First-principles data

1. Na$_{2}$SiMoN$_{4}$ (I$\bar{4}$, #82), +1.5% biaxial strain in the (001) plane: HSE06 unit cell dimension a 5.246 Å, unit cell dimension c 7.951 Å, crystallographic density D$_{x}$ 3.430 g/cc, mean distance to the closest neighbouring atom 1.948 Å, shortest Mo–X distance (X in the first shell) 1.837 Å, maximum distance from Mo to its first-shell neighbors 1.837 Å
2. Ti$_{5}$N$_{4}$ (R$\bar{3}$m, #166): PET-MAD-S 1.6 (machine-learned potential) formation energy from the elements -1.82 eV/atom
3. NiSi (C2/c): PBEsol formation energy from the elements -0.42 eV/atom [expt.: NiSi (Pnma): formation enthalpy -20.6 kcal/mol (298 K)]
4. Sr₄In₃AuN₄ (I4mm), +0.75% (001) biaxial strain: PBEsol electronic density of states near the Fermi level (within about 0.4 eV) 0.388 states/eV per atom, strain-induced change in total energy 0.815 meV/atom, ⟨σ$_{∥}$⟩ (tension positive) 0.965 GPa
5. C$_{9}$H$_{8}$BrNTe (P$\bar{1}$, #2): r²SCAN+D3(BJ) calculated band gap 1.03 eV
6. BaYAg4 (F-43m): PET-OMAD-S (machine-learned potential) arithmetic mean of the Voigt and Reuss shear moduli 14.23 GPa, Hill Young's modulus E$_{H}$ 39.54 GPa, C$_{11}$ 74.68 GPa, C$_{12}$ 51.79 GPa, C$_{44}$ 16.46 GPa, isotropic Poisson ratio (VRH) 0.389
7. tetragonal Lu$_{2}$Ge$_{2}$O$_{7}$: PBEsol (remark: without LO-TO splitting) top zone-centre optical mode 869 1/cm
8. D019 Ti$_{3}$Al, +2.4% biaxial strain in the (10-10) plane: r2SCAN strain-induced change in total energy 12.99 meV/atom, ⟨σ$_{∥}$⟩ (tension positive) 5.174 GPa